First-principles data

Task: estimate the DFT-PBEsol result for Au2 Ge2 Nd1 [I4/mmm, tetragonal].
Answer: ΔEf -0.6 eV atom⁻¹

Q: What does DFT (LDA) give for Cd2 O6 Sn1 Zr1 [P4/mmm, tetragonal] (remark: doubtful: it includes the strain energy of another functional's geometry)?
A: The ΔEf is -2.0 eV atom⁻¹.